the reaction CH3OH* → CH3O* + H* on Ir(111) precovered with 1.9 (EtCp) per nm², 1.61 nm² cell by rev-vdW-DF2 (remark: this method missed its lab check on clean surfaces' barriers; it binds differently on the clean surface; the clean surface's cell may differ in width) -> transition-state energy relative to that on the clean surface, both referenced to the gas phase 0.06 eV
SiH$_{2}$Cl$_{2}$* dissociation to SiHCl$_{2}$* + H* on the (112) face of Si-terminated tetragonal WSi$_{2}$ carrying 4.0 N(CH$_{3}$)$_{2}$ per nm², periodic surface cell of 1.24 square nanometres by rev-vdW-DF2 (remark: this method missed its lab check on clean surfaces' barriers; the barrier may be too high, as the path starts above the reactants' lowest state; it binds differently on the clean surface) -> transition-state energy relative to that on the clean surface, both referenced to the gas phase 0.70 eV
reaction SiH4* + Cl* → SiH3* + HCl* on Si-terminated PtSi(011) (axes b < a < c) precovered with 6.3 Cl per nm², periodic surface cell of 1.58 square nanometres by optB88-vdW//rev-vdW-DF2 (remark: the same calculation in rev-vdW-DF2 missed its lab check on clean surfaces' barriers; only an estimate, as no saddle converged) -> transition-state energy relative to that on the clean surface, both referenced to the gas phase 0.65 eV
reaction MoH2Cp2* → MoHCp2* + H* on Si-terminated tetragonal MoSi2(112) precovered with 4.8 I per nm², periodic surface cell of 1.65 square nanometres by optB88-vdW//rev-vdW-DF2 (remark: the same calculation in rev-vdW-DF2 missed its lab check on clean surfaces' barriers; the surface itself rearranges; the layer rearranges into a higher form than its reference, and a lower one may exist; the clean surface was searched harder than the layer) -> transition-state energy relative to that on the clean surface, both referenced to the gas phase 0.71 eV
chlorine transfer to the surface (SiH$_{3}$Cl* → SiH$_{3}$* + Cl*) on Si-terminated TaSi$_{2}$(10-12) with an initial Si adatom density of 11.8 nm⁻², periodic surface cell of 1.53 square nanometres by optB88-vdW//rev-vdW-DF2 (remark: the same calculation in rev-vdW-DF2 missed its lab check on clean surfaces' barriers; it binds differently on the clean surface) -> transition-state energy relative to that on the clean surface, both referenced to the gas phase 0.50 eV
the reaction (CH3)2NNH2* → N(CH3)2* + NH2* on Mo(110) precovered with 10.7 NH per nm², 1.12 nm² cell by RPBE//rev-vdW-DF2 (remark: it binds differently on the clean surface; further bonds break past the saddle) -> transition-state energy relative to that on the clean surface, both referenced to the gas phase 1.50 eV
decomposition of NH$_{3}$* into NH$_{2}$* and H* over Rh(211) with MeCp preadsorbed at 1.7 × 10¹⁴ cm⁻², periodic surface cell of 1.78 square nanometres by r2SCAN+rVV10//rev-vdW-DF2 (remark: the same calculation in rev-vdW-DF2 missed its lab check on clean surfaces' barriers; the layer has a lower arrangement that the search missed; the slab's lower magnetic state isn't used; the clean surface's cell may differ in width) -> transition-state energy relative to that on the clean surface, both referenced to the gas phase 0.30 eV
reaction SiH$_{3}$CH$_{3}$* → SiH$_{2}$CH$_{3}$* + H* on Ni/Si-terminated NiSi(111) with 1.9 dmap (1-dimethylamino-2-propoxide) per nm² preadsorbed, 1.54 nm² cell, dmap: 1-dimethylamino-2-propoxide by RPBE//rev-vdW-DF2 (remark: the layer has a lower arrangement that the search missed; the saddle has no imaginary mode on a rigid slab; the barrier may be too low, as DFT didn't follow the whole path; the clean surface's cell may differ in width) -> transition-state energy relative to that on the clean surface, both referenced to the gas phase 0.02 eV
reaction Sc(MeCp)3* → Sc(MeCp)2* + (MeCp)* on Al/Sc-terminated Al3Sc(111) precovered with 3.4 C2H5 per nm², periodic surface cell of 2.03 square nanometres by rev-vdW-DF2 (remark: this method missed its lab check on clean surfaces' barriers; the barrier may be too high, as the path starts above the reactants' lowest state; only an estimate, as no saddle converged; the clean surface's value is doubtful) -> transition-state energy relative to that on the clean surface, both referenced to the gas phase 1.43 eV
decomposition of CHCCHCC* to CHCC* + CHC* on the (110) face of IrAl terminated by both aluminum and iridium and carrying 15.6 Al adatoms per square nanometer, periodic surface cell of 1.02 square nanometres by optB88-vdW//rev-vdW-DF2 (remark: the same calculation in rev-vdW-DF2 missed its lab check on clean surfaces' barriers; the barrier may be too high, as the path starts above the reactants' lowest state; the surface itself rearranges) -> transition-state energy relative to that on the clean surface, both referenced to the gas phase -0.59 eV
reaction Ti(N(CH3)2)2Cl2* → Ti(N(CH3)2)Cl2* + N(CH3)2* on Si-terminated C54-TiSi2(111) precovered with 13.9 H per nm², periodic surface cell of 1.36 square nanometres by rev-vdW-DF2 (remark: this method missed its lab check on clean surfaces' barriers; the surface itself rearranges; the layer rearranges into a higher form than its reference, and a lower one may exist; may include a further rebuilding of the surface; getting through the layer probably has a higher barrier; it binds differently on the clean surface) -> transition-state energy relative to that on the clean surface, both referenced to the gas phase 1.06 eV
Langmuir–Hinshelwood step HCl* + O* → OH* + Cl* on the (0001) surface of Ru precovered with 9.8 O per nm², periodic surface cell of 1.02 square nanometres by rev-vdW-DF2 (remark: this method missed its lab check on clean surfaces' barriers; the clean surface's value is doubtful) -> transition-state energy relative to that on the clean surface, both referenced to the gas phase 0.86 eV
H$_{2}$* dissociation to 2 H* on RhAl(110) (Al/Rh termination, 8.9 CH$_{3}$/nm² precoverage), periodic surface cell of 1.01 square nanometres by r2SCAN+rVV10//rev-vdW-DF2 (remark: the same calculation in rev-vdW-DF2 missed its lab check on clean surfaces' barriers; getting through the layer probably has a higher barrier; it binds differently on the clean surface) -> transition-state energy relative to that on the clean surface, both referenced to the gas phase 0.87 eV
reaction SiH2Cl2* → SiHCl2* + H* on Si-terminated MnP-type RhSi(011) (axes b < a < c) precovered with 4.4 PF3 per nm², periodic surface cell of 1.58 square nanometres by rev-vdW-DF2 (remark: this method missed its lab check on clean surfaces' barriers; it binds differently on the clean surface) -> transition-state energy relative to that on the clean surface, both referenced to the gas phase 0.62 eV
surface reaction SiH$_{2}$I$_{2}$(ads) → SiH$_{2}$I(ads) + I(ads) on Co/Si-terminated CoSi(100) initially covered with PF$_{3}$ at 4.3 per nm², periodic surface cell of 1.17 square nanometres by optB88-vdW//rev-vdW-DF2 (remark: the same calculation in rev-vdW-DF2 missed its lab check on clean surfaces' barriers; only an estimate, as no saddle converged; it binds differently on the clean surface) -> transition-state energy relative to that on the clean surface, both referenced to the gas phase 2.65 eV
reaction Ni(CH2CHCH2)(Cp)* → Ni(CH2CHCH)(Cp)* + H* on Si-terminated NiSi2(111) precovered with 15.6 Ni per nm², periodic surface cell of 1.15 square nanometres by r2SCAN+rVV10//rev-vdW-DF2 (remark: the same calculation in rev-vdW-DF2 missed its lab check on clean surfaces' barriers; it binds differently on the clean surface) -> transition-state energy relative to that on the clean surface, both referenced to the gas phase -1.18 eV
SiH$_{2}$Cl$_{2}$* → SiH$_{2}$Cl* + Cl* step on CoSi$_{2}$(111) with Si termination and 9.0 Cl per nm² preadsorbed, periodic surface cell of 1.12 square nanometres by rev-vdW-DF2 (remark: this method missed its lab check on clean surfaces' barriers; the barrier may be too high, as the path starts above the reactants' lowest state; may include a further rebuilding of the surface; the clean surface was searched harder than the layer; it binds differently on the clean surface) -> transition-state energy relative to that on the clean surface, both referenced to the gas phase 2.62 eV
the reaction Ni(CH2CHCH2)2* → Ni(CH2CHCH2)(CH2CHCH)* + H* on Ni-terminated δ-Ni2Si(100) (axes b < a < c) precovered with 5.7 Cl per nm², 1.05 nm² cell by optB88-vdW//rev-vdW-DF2 (remark: the same calculation in rev-vdW-DF2 missed its lab check on clean surfaces' barriers; it binds differently on the clean surface) -> transition-state energy relative to that on the clean surface, both referenced to the gas phase 1.51 eV
the reaction TaCl5* → TaCl4* + Cl* on Al-terminated Al3Ta(110) precovered with 7.2 Cl per nm², 1.4 nm² cell by optB88-vdW//rev-vdW-DF2 (remark: the same calculation in rev-vdW-DF2 missed its lab check on clean surfaces' barriers; the barrier may be far too high, as the path may not begin at the reactant's lowest pose; the surface itself rearranges; counts from the reactant's rearranged layer; may include a further rebuilding of the surface; DFT didn't follow the whole path; it binds differently on the clean surface) -> transition-state energy relative to that on the clean surface, both referenced to the gas phase 2.44 eV
reaction IrF6* → IrF5* + F* on Si-terminated IrSi(011) (axes b < a < c) precovered with 7.6 CH3 per nm², periodic surface cell of 1.57 square nanometres by optB88-vdW//rev-vdW-DF2 (remark: the same calculation in rev-vdW-DF2 missed its lab check on clean surfaces' barriers; the layer rearranges into a higher form than its reference, and a lower one may exist; the clean surface's value is doubtful) -> transition-state energy relative to that on the clean surface, both referenced to the gas phase 1.51 eV
reaction AlI3* → AlI2* + I* on Al-terminated γ-TiAl(110) precovered with 8.8 CH3 per nm², periodic surface cell of 1.37 square nanometres by r2SCAN+rVV10//rev-vdW-DF2 (remark: the same calculation in rev-vdW-DF2 missed its lab check on clean surfaces' barriers; the layer has a lower arrangement that the search missed; the barrier may be too high, as the path starts above the reactants' lowest state; the saddle has no imaginary mode on a rigid slab; the surface itself rearranges; the search may have missed a lower arrangement of the layer; may include a further rebuilding of the surface; the layer is metastable; the slab's lower magnetic state isn't used; the clean surface's value is doubtful) -> transition-state energy relative to that on the clean surface, both referenced to the gas phase 1.87 eV
chlorine transfer to the surface (MoCl$_{3}$* → MoCl$_{2}$* + Cl*) on Si-terminated Mo$_{3}$Si(110) with an initial Si adatom density of 17.7 nm⁻², periodic surface cell of 1.35 square nanometres by r2SCAN+rVV10//rev-vdW-DF2 (remark: the same calculation in rev-vdW-DF2 missed its lab check on clean surfaces' barriers; the surface itself rearranges; the search may have missed a lower arrangement of the layer; the clean surface's value is doubtful) -> transition-state energy relative to that on the clean surface, both referenced to the gas phase 0.28 eV